First-principles data

## rhombohedral graphite (carbon), initial symmetry C2/m
DFT-PBEsol results
remark: doubtful: it includes the strain energy of another functional's geometry
total energy with respect to the R-3m structure (form 1): -1.87 meV atom⁻¹

## tetragonal calcium disilicide
DFT-PBE results
remark: doubtful: it includes the strain energy of another functional's geometry
total energy with respect to the R-3m structure (form 1): 20.40 meV atom⁻¹

## PbBr2 (P-3m1)
AM05 results
remark: doubtful: it includes the strain energy of another functional's geometry
total energy with respect to the R-3m structure (form 1): 2.67 meV atom⁻¹